FeRh$_{4}$La$_{2}$As$_{3}$ (space group P$\bar{4}$m2, No. 115); HSE; calculated energy gap: 0.0 eV
Li3PtPd8 (space group R-3m); GGA-PBEsol; lowest zone-center optical phonon frequency (negative if imaginary): 37.52 cm^-1
In$_{2}$CuCoNi$_{2}$ (space group P3m1, No. 156), +3% biaxial strain in the (0001) plane, other dimensions held; GGA-PBEsol (remark: doubtful); strain energy: 23.72 meV/atom
TaCd$_{2}$N$_{3}$ (space group C2/m, No. 12), +2.4% uniaxial strain along [100]; GGA-PBEsol (remark: doubtful); orientationally averaged effective hole mass (harmonic average): 0.613 m₀